Calculated properties

BiGe2SbS5, two-dimensional structure
functional: r²SCAN
remark: doubtful
electron affinity: 4.85 eV